Simulation summary

- SiC (silicon carbide) [P3m1], H<sub>i</sub>, in the growth that favours it most: r2SCAN with HSE06 band edges formation energy with Fermi level in mid gap 2.62 eV
- Ba2As2S5 [Pca21], (100) surface, ending in S (out of AsS) over As (out of AsS) and S, from the bulk band edges: hybrid DFT (HSE06) ionization energy 5.8 eV
- Li<sub>2</sub>In<sub>2</sub>SiSe<sub>6</sub> [Cc], v<sub>In</sub>, site 4a at 0.34 0.07 0.01: r2SCAN+rVV10 with HSE06 band edges (remark: further charges may be stable) zero phonon line (electron capture at charge +1) 1.26 eV, relaxation energy (electron capture at charge +1) 1.32 eV
- Ag2AlBS4 [I-4], Ni on Al's site: hybrid DFT (HSE06) transition level above valence band (0/-1) 0.56 eV, transition level below conduction band (0/-1) 2.67 eV, transition level above valence band (-1/-2) 2.59 eV, transition level below conduction band (-1/-2) 0.64 eV
- Co<sub>5</sub>Ge<sub>3</sub> [Cmmm], (110) face, terminated by a half layer of CoGe, with Co beneath: DFT (r2SCAN) tensile surface stress averaged over directions 2.2 N/m
- monoclinic Cs3SmP2S8 [P21/c], (100) face, top layer Cs, then S, from the bulk band edges: r2SCAN+rVV10 (remark: 4f levels left out) electron affinity 2.0 eV
- ordered Hf<sub>0.5</sub>Zr<sub>0.5</sub>O<sub>2</sub> [Pc], Al<sub>Hf</sub>-Mg<sub>Hf</sub> associate, an ordered alloy: hybrid DFT (HSE06) binding energy (positive if they attract) (Al_Hf(-1) + Mg_Hf(-2) → Al_Hf–Mg_Hf(-3)) -0.07 eV
- RbBiCr<sub>4</sub>O<sub>14</sub> [P2<sub>1</sub>/c], Ba<sub>Rb</sub>, in equilibrium with the phases into which the crystal would decompose: r2SCAN with HSE06 band edges (remark: further charges may be stable) formation energy with Fermi level in mid gap 0.08 eV
- orthorhombic ErMoB4 [Pbam], (010) face, top layer B, then B and Er, from the bulk band edges: hybrid DFT (HSE06) (remark: 4f levels left out) ionization energy 4.8 eV
- MgZn<sub>2</sub>O<sub>3</sub> [Imm2], Li<sub>Mg</sub>: r2SCAN with HSE06 band edges (remark: further charges may be stable) emission width at 300 K (electron capture at charge 0) 0.51 eV
- BaSe<sub>2</sub>O<sub>5</sub> (barium diselenite) [P2<sub>1</sub>/c], O_Se + Se_O antisite pair, charge: 0: DFT (r2SCAN) energy to exchange two nearby atoms 4.66 eV
- Bi2CuSbO6 [P21/c], nitrogen-on-oxygen substitution, site 4e at 0.36 0.05 0.23: r2SCAN with HSE06 band edges (remark: further charges may be stable) unpaired electrons (charge 0) 1, unpaired electrons (charge -1) 0.00
- Cu<sub>3</sub>Ga<sub>3</sub>SiSe<sub>8</sub> [P-4], F<sub>Se</sub>, site 4h at 0.25 0.25 0.39: r2SCAN with HSE06 band edges unpaired electrons (charge +1) 0.00, unpaired electrons (charge 0) 1, unpaired electrons (charge -1) 0.00
- La2Si2O7 [C2/m], As on Si's site: r2SCAN with HSE06 band edges transition level above valence band (+1/-1) 3.44 eV, transition level below conduction band (+1/-1) 2.78 eV, transition level above valence band (-1/-3) 5.32 eV, transition level below conduction band (-1/-3) 0.91 eV
- tetrataenite (FeNi), (101) face, FeNi-terminated, with FeNi beneath: DFT (r2SCAN) outer atoms move out from slab middle (Fe) 0.01 Å, outer atoms move out from slab middle (Ni) -0.06 Å
- LiWSbO6 [Pbcn], (110) surface, ending in LiO over O: DFT (r2SCAN) surface energy 0.9 J/m2
- cubic yttria [Ia-3], v<sub>O</sub>: DFT (r2SCAN) (remark: at or just beyond a band edge in HSE06) transition level above valence band (-1/-2) 5.12 eV
- Ta<sub>5</sub>B<sub>2</sub>P [I4/mcm], (001) face, terminated by a half layer of P, with 2 Ta beneath: DFT (r2SCAN) surface energy 2.6 J/m2
- HfV<sub>2</sub>O<sub>7</sub> (hafnium pyrovanadate) [Pa-3], Hf<sub>i</sub>: r2SCAN with HSE06 band edges (remark: further charges may be stable) zero phonon line (hole capture at charge +3) 2.33 eV, relaxation energy (hole capture at charge +3) 0.82 eV, mean phonon energy (hole capture at charge +3) 87 meV, lower bound on the Huang Rhys factor (hole capture at charge +3) 9.4, classical barrier to nonradiative capture (hole capture at charge +3) 0.70 eV, emission peak if radiative (hole capture at charge +3) 1.51 eV
- ordered Ga<sub>1.5</sub>Al<sub>0.5</sub>O<sub>3</sub> [R-3], N<sub>O</sub>, site 18f at 0.0 0.3 0.38: hybrid DFT (HSE06) (remark: further charges may be stable) zero phonon line (electron capture at charge 0) 3.03 eV, relaxation energy (electron capture at charge 0) 1.45 eV, mean phonon energy (electron capture at charge 0) 63 meV, lower bound on the Huang Rhys factor (electron capture at charge 0) 23.1, classical barrier to nonradiative capture (electron capture at charge 0) 0.43 eV, emission peak if radiative (electron capture at charge 0) 1.58 eV
- Zr<sub>6</sub>CO [R32], (10-11) face, Zr-terminated, with O beneath: DFT (r2SCAN) work function 3.1 eV
- Sr<sub>2</sub>SiO<sub>3</sub>Cl<sub>2</sub> [I4/m], (101) face, Sr-terminated, with OCl beneath: DFT (r2SCAN) outer atoms move out from slab middle (Sr) -0.34 Å
- Ti<sub>3</sub>GeN [Cmcm], (010) face, Ge-terminated, with 2 Ti beneath: DFT (r2SCAN) outer atoms move out from slab middle (Ge) -0.07 Å
- CrNiSi [Pnma], dilute Hf impurity: DFT (r2SCAN) (remark: it replaces Cr; with a chemical potential of -0.33 eV for the replaced atom) heat of solution from its element -1.31 eV